According to PET-OMat-S (machine-learned potential), Co<sub>2</sub>Fe<sub>3</sub>CrY<sub>2</sub>C<sub>2</sub> (space group Fmmm) has a transverse wave speed c<sub>T</sub> in a polycrystalline solid of 3.281 km s⁻¹ and a Debye temperature from elastic constants of 470.4 K.

According to PET-OMat-S (machine-learned potential), Y5MoWS12 (space group C2) has a transverse wave speed c<sub>T</sub> in a polycrystalline solid of 2.493 km s⁻¹ and a Debye temperature from elastic constants of 293.8 K.

According to PET-OMat-S (machine-learned potential), Bi<sub>4</sub>Sr<sub>4</sub>K<sub>2</sub>RbCs (space group I4mm) has a transverse wave speed c<sub>T</sub> in a polycrystalline solid of 1.044 km s⁻¹ and a Debye temperature from elastic constants of 95.68 K.

At the MACE-MPA-0 (machine-learned potential) level, Al<sub>4</sub>Co<sub>8</sub>Nb<sub>3</sub>Ta (space group Pm-3m) shows a transverse wave speed c<sub>T</sub> in a polycrystalline solid of 2.822 km s⁻¹ and a Debye temperature from elastic constants of 402.7 K.

According to MACE-MPA-0 (machine-learned potential), Ni<sub>2</sub>CuPt<sub>6</sub>WMo<sub>2</sub> (space group Cmmm) has a transverse wave speed c<sub>T</sub> in a polycrystalline solid of 2.379 km s⁻¹ and a Debye temperature from elastic constants of 324.6 K.

According to hybrid DFT (HSE06), Al<sub>3</sub>AgNiCo (space group I4/mmm) has a transverse wave speed c<sub>T</sub> in a polycrystalline solid of 2.397 km s⁻¹ and a Debye temperature from elastic constants of 341.4 K.

At the PET-OMat-S (machine-learned potential) level, TaTi2Fe3As3 (space group Amm2) shows a transverse wave speed c<sub>T</sub> in a polycrystalline solid of 2.732 km s⁻¹ and a Debye temperature from elastic constants of 380.2 K.

At the DFT (PBEsol) level, Ga<sub>2</sub>AlCo<sub>3</sub>Mn<sub>3</sub>Ta<sub>3</sub> (space group Imm2) shows a transverse wave speed c<sub>T</sub> in a polycrystalline solid of 3.241 km s⁻¹ and a Debye temperature from elastic constants of 461.2 K.

According to MACE-MPA-0 (machine-learned potential), BiSn<sub>4</sub>AsP (space group P2<sub>1</sub>/m) (remark: doubtful: it relaxed to a cell whose proportions differ from the given one's by over 8%) has a transverse wave speed c<sub>T</sub> in a polycrystalline solid of 1.480 km s⁻¹ and a Debye temperature from elastic constants of 165.1 K.

According to PET-OMAD-S (machine-learned potential), ZnMgSi<sub>2</sub>Sb<sub>2</sub>As<sub>2</sub> (space group C2) has a transverse wave speed c<sub>T</sub> in a polycrystalline solid of 2.365 km s⁻¹ and a Debye temperature from elastic constants of 268.2 K.

At the EAM (force field) level, ZrNiPt7 (space group Fmm2) shows a transverse wave speed c<sub>T</sub> in a polycrystalline solid of 1.604 km s⁻¹ and a Debye temperature from elastic constants of 217.6 K.

According to SevenNet-l3i5 (machine-learned potential), Al<sub>10</sub>Cu<sub>2</sub>MoFeLa<sub>2</sub> (space group C2) has a transverse wave speed c<sub>T</sub> in a polycrystalline solid of 2.260 km s⁻¹ and a Debye temperature from elastic constants of 288.4 K.